Task: estimate the MACE-MPA-0 (machine-learned potential) result for La2Ni3Pd4 [Fmmm].
Answer: ΔH_f -0.5 eV atom⁻¹

Q: What does MS2 give for MoNiPt3Si7 [Pmm2] (remark: doubtful: it includes the strain energy of another functional's geometry)?
A: The ΔH_f is -0.2 eV atom⁻¹.

Task: estimate the SevenNet-0 (machine-learned potential) result for Lu2ScCuO6 [P-1].
Answer: ΔH_f -2.9 eV atom⁻¹

Task: estimate the BEEF-vdW result for ordered Ta1.5Nb0.5Si [Cmcm].
Answer: ΔH_f -0.6 eV atom⁻¹